Calculated properties

Calculations on the (201) surface of Sr3CoNb2O9 [C2/m] (ending in CoNb2O6 over Sr3O3, from the bulk band edges) with r²SCAN+U yield an ionization potential of 5.35 eV.